tetragonal In2SbBi (space group P-4m2), neutral Sb antisite on the In site, 32-atom supercell; r2SCAN meta-GGA; average outward displacement of the defect's nearest neighbors 0.111 Å; largest atomic shift in the host crystal 0.131 Å
CsSc3Cu2Te6 (space group C2/m), neutral Sc vacancy (7-fold site), 36-atom cell; r2SCAN meta-GGA; average outward displacement of the defect's nearest neighbors -0.028 Å; largest atomic shift in the host crystal 0.193 Å
monoclinic Cs2Li2ThSe4 (space group C2/m), neutral Se vacancy (3-fold site), 27-atom supercell; r2SCAN meta-GGA; average outward displacement of the defect's nearest neighbors -0.013 Å; largest atomic shift in the host crystal 0.072 Å
hexagonal HfZrCGe (space group P-6m2), neutral Zr vacancy, 32-atom supercell; r2SCAN meta-GGA; average outward displacement of the defect's nearest neighbors 0.105 Å; largest atomic shift in the host crystal 0.125 Å
Ga8TeSe5S2 (space group Pm), neutral S vacancy (site 2 of 2), 32-atom cell; r2SCAN+D3(BJ); average outward displacement of the defect's nearest neighbors -0.043 Å; largest atomic shift in the host crystal 0.554 Å
cubic RuRhAl2 (space group Fm-3m), neutral Al antisite on the Rh site, 32-atom supercell; r2SCAN meta-GGA; average outward displacement of the defect's nearest neighbors 0.092 Å; largest atomic shift in the host crystal 0.092 Å
triclinic PbCd2Te3 (space group P1), neutral Pb vacancy (site 2 of 2), 36-atom supercell; r2SCAN meta-GGA; average outward displacement of the defect's nearest neighbors -0.380 Å; largest atomic shift in the host crystal 0.525 Å
tetragonal Ca2Pt3CuAs4 (space group P-4m2), neutral As vacancy (site 3 of 3), 30-atom supercell; r2SCAN meta-GGA; average outward displacement of the defect's nearest neighbors -0.555 Å; largest atomic shift in the host crystal 1.487 Å